Calculations on B2Al5P7 (R3m) (at 8 GPa) with r2SCAN yield an electron effective mass of 0.37 m₀.
With mBEEF, we obtain for ε1-Cu3Ge (Pmmn) a volume of 12 Å³ per atom.
Calculations on TiMoHfO9 (titanium molybdenum hafnium oxide) (P4mm) with HSE06 (remark: doubtful: it relaxed to a cell whose proportions differ from the given one's by over 8%) yield a volume of 16 Å³ per atom.
With r2SCAN, we obtain for LaLu5N6 (lanthanum lutetium nitride) (C2/m) a volume of 14 Å³ per atom.
With r2SCAN, we obtain for MgZr3P (magnesium zirconium phosphide) (Pm-3m) a density of states N(E) averaged over approximately EF ± 0.2 eV of 0.631 states/eV per atom, a Hill shear modulus of 55.41 GPa, an E_Hill of 140.0 GPa, a C11 of 239.7 GPa, a C12 of 28.24 GPa and a C44 of 34.86 GPa.
Calculations on TiTa2NiAl8 intermetallic (Fmmm) (Fmmm order with 100% unlike pairs) with GAM (remark: doubtful: it includes the strain energy of another functional's geometry) yield a configurational energy (Pmm2 ordering taken as zero) of 10.15 meV atom⁻¹.
Calculations on In2Pb3S3Te3 (R3m) with r2SCAN+rVV10 yield a volume of 29 Å³ per atom.
With PBEsol, we obtain for RbKC2O2 (Cmcm) (-3% uniaxial strain along [010]) (remark: doubtful) a hole effective mass (harmonic mean over directions) of 2.282 m₀.
With PET-OMat-S (machine-learned potential), we obtain for Co2CuAl intermetallic (P4/mmm) a Hill shear modulus of 66.34 GPa, an E_Hill of 174.8 GPa, a C11 of 223.3 GPa, a C12 of 137.0 GPa, a C13 of 136.7 GPa and a C33 of 179.0 GPa.
Calculations on HfMo4N4 (hafnium molybdenum nitride) (I4/m) with PET-OMat-S (machine-learned potential) yield a lowest zone-center optical phonon frequency (negative if imaginary) of -83.35 cm^-1.
Calculations on YNbO4 (I41/amd) with r2SCAN yield a C13 of 86.16 GPa, a C33 of 271.7 GPa, a C44 of 33.42 GPa, a Poisson's ratio from the Hill-averaged bulk and shear moduli of 0.352, a longitudinal acoustic velocity (polycrystalline average) of 6.497 km s⁻¹ and a speed of sound (shear waves, polycrystal) of 3.101 km s⁻¹.
Calculations on KYbBr3 (potassium ytterbium bromide) (Pm-3m) (+1.5% biaxial strain in the (111) plane, other dimensions held) with MACE-MPA-0 (machine-learned potential) yield a strain energy Es of 2.378 meV atom⁻¹ and an average in-plane normal stress (+ tensile, − compressive) of 0.666 GPa.